DFT results

the reaction MoOCl4* → MoOCl3* + Cl* on Mo(110) precovered with 8.0 Cl per nm², 1.12 nm² cell
functional: harmonic transition-state theory on optB88-vdW//rev-vdW-DF2
remark: the same calculation in rev-vdW-DF2 missed its lab check on clean surfaces' barriers; the layer rearranges into a higher form than its reference, and a lower one may exist; any barrier to entering the layer is left out; only an estimate, as no saddle converged; may be too fast, as any rise to the separated fragments isn't counted
base-10 logarithm of the reaction probability per incident gas molecule at 300 °C, if not blocked by the layer: 0.0

reaction Ru(C6H6)(chd)* → Ru(cyclo[CH2CHCHCHCHCH])(C6H6)* + H* on Ru(0001) precovered with 3.8 NH per nm², 1.59 nm² cell, chd: 1,3-cyclohexadiene
functional: harmonic transition-state theory on optB88-vdW//rev-vdW-DF2
remark: the same calculation in rev-vdW-DF2 missed its lab check on clean surfaces' barriers; any barrier to entering the layer is left out; may be too fast, as any rise to the separated fragments isn't counted
base-10 logarithm of the reaction probability per incident gas molecule at 300 °C, if not blocked by the layer: -3.8